Q: What does r²SCAN+rVV10 with HSE06 band edges give for a CuInO2(01-12)/PtS(110) heterostructure?
A: The hole barrier from CuInO2 into PtS is -0.13 eV and the electron barrier from PtS into CuInO2 is -0.01 eV.